First-principles data

Q: What does the free ion's multiplets give for Ce1 Os1 Si1 (space group P4/nmm, No. 129)?
A: The free f ion's effective moment at 300 K is 2.6 μB.

Q: What does the free ion's multiplets give for K1 S2 Tb1 (space group R-3m, No. 166)?
A: The free f ion's effective moment at 300 K is 9.7 μB.

Q: What does the free ion's multiplets give for I1 Ni2 Si2 Sm2 (space group P-4m2, No. 115)?
A: The free f ion's effective moment at 300 K is 1.6 μB.

Task: estimate the the free ion's multiplets result for U(HPO3)2 (uranium(IV) phosphite) (space group P-3m1, No. 164).
Answer: free f ion's effective moment at 300 K 3.7 μB